Simulation summary

We ran PBEsol on the band of the bend of SiH bonded to three Si (6 modes per cell) at the reacting site before the step SiHCl3(g) → SiCl3* + H* (at two bonded surface atoms (bare Si and bare Si)) on otherwise H-terminated Si(110) (1.3 nm² per periodic cell) (remark: not checked against measurements) and found that its surface-normal component of the infrared intensity per cell is 2.3 km/mol.
When the band of the C-C stretch of CH bonded to two C (mixed with the bend of CH bonded to two C; the 2nd highest in wavenumber of 4 such; one mode per cell) at the reacting site after the step O-H* + SiPh(OMe)3 → O-SiPh(OMe)2* + MeOH on SiO2(101) (α-cristobalite, 4.9 single silanols/nm²) (1.6 nm² per periodic cell) is calculated with PBEsol (remark: not checked against measurements; the product may have lower forms), the surface-normal component of the infrared intensity per cell is 0.0 km/mol.